{"compound": "ZnGaInO₄", "space_group": "P2/m, monoclinic", "system": "N–Li complex (N_O–Li_Zn), Ga and Zn ordered in rows, charge -1, spin 1/2, on the O site with 2 Ga and 2 Zn at a mean 2.03 Å, about Cs symmetry, nucleus: N with 2 Ga at 1.90 Å and 1 Zn at 1.96 Å, part of the defect and with the most spin", "method": "r2SCAN on HSE06 geometries", "remark": "in a test radical the isotropic part was over 25% off the all-electron value", "isotropic hyperfine parameter A_iso of ¹⁴N [MHz]": 62.8, "b(¹⁴N) in A∥ = a + 2b [MHz]": 40.6}
{"compound": "β-Si3N4", "space_group": "P63/m", "system": "C on N's site, charge 0, spin 1/2, on the N site with 3 Si at a mean 1.73 Å, about C3h symmetry, nucleus: N with 3 Si at 1.73 Å, 2.85 Å from the atom with the most spin, mean of 3 alike", "method": "DD-PBE0 on HSE06 geometries", "isotropic hyperfine parameter A_iso of ¹⁴N [MHz]": -0.92, "b(¹⁴N) in A∥ = a + 2b [MHz]": -0.09, "¹⁴N nuclear quadrupole coupling constant [MHz]": -2.32, "local spin population from Voronoi analysis [electrons]": -0.001}